DFT results

PBEsol+DMFT run on CrMnPt4Al2 [P4/mmm] (remark: not the ground state) finished: largest local d moment surviving at long times in the paramagnet = 3.817 μB, maximum short-time (τ = 0) d-shell moment = 3.985 μB
PBEsol+DMFT run on ordered Ta0.5Nb0.5Fe2 [P-3m1] finished: largest local d moment surviving at long times in the paramagnet = 0.761 μB, maximum short-time (τ = 0) d-shell moment = 1.985 μB, QP mass enhancement = 1.849
PBEsol+DMFT run on NbTaCr2C4 [R-3m] finished: largest local d moment surviving at long times in the paramagnet = 1.082 μB, maximum short-time (τ = 0) d-shell moment = 2.147 μB, QP mass enhancement = 2.397
PBEsol+DMFT run on RhCo3Ni2Al6 [I4/mmm] finished: largest local d moment surviving at long times in the paramagnet = 0.310 μB, maximum short-time (τ = 0) d-shell moment = 1.350 μB, QP mass enhancement = 1.422
PBEsol+DMFT run on FeCo5Ge3 [P63/mcm] finished: largest local d moment surviving at long times in the paramagnet = 2.276 μB, maximum short-time (τ = 0) d-shell moment = 2.543 μB, QP mass enhancement = 2.000
PBEsol+DMFT run on Zr3MoCN3 [P4/mmm] finished: largest local d moment surviving at long times in the paramagnet = 0.352 μB, maximum short-time (τ = 0) d-shell moment = 1.736 μB, QP mass enhancement = 1.186
PBEsol+DMFT run on Mn3NiAl4 [Pmmm] finished: largest local d moment surviving at long times in the paramagnet = 2.762 μB, maximum short-time (τ = 0) d-shell moment = 3.080 μB
PBEsol+DMFT run on Ta2W3Mo2 [R-3m] finished: largest local d moment surviving at long times in the paramagnet = 0.055 μB, maximum short-time (τ = 0) d-shell moment = 1.710 μB, QP mass enhancement = 1.022
PBEsol+DMFT run on Mn3Pt [P-4m2], (100) plane strained biaxially by +3% finished: largest local d moment surviving at long times in the paramagnet = 3.264 μB, maximum short-time (τ = 0) d-shell moment = 3.497 μB
PBEsol+DMFT run on Co4IrNiAl2 [Cmmm] finished: largest local d moment surviving at long times in the paramagnet = 0.433 μB, maximum short-time (τ = 0) d-shell moment = 1.480 μB, QP mass enhancement = 1.709
PBEsol+DMFT run on MnFeCo2Pb2 [Pmc21] finished: largest local d moment surviving at long times in the paramagnet = 3.442 μB, maximum short-time (τ = 0) d-shell moment = 3.603 μB
PBEsol+DMFT run on La3TiAl2O9 [P-3m1] finished: largest local d moment surviving at long times in the paramagnet = 0.902 μB, maximum short-time (τ = 0) d-shell moment = 1.361 μB